- Be2ZnCdO4 (space group Pm): DFT-PBEsol shortest distance from Be to its first shell of neighbours 1.571 Å, longest distance from Be to its first shell of neighbours 1.762 Å
- Be5ZnO6 (space group No. 8): DFT-PBE shortest distance from Be to its first shell of neighbours 1.587 Å, longest distance from Be to its first shell of neighbours 1.728 Å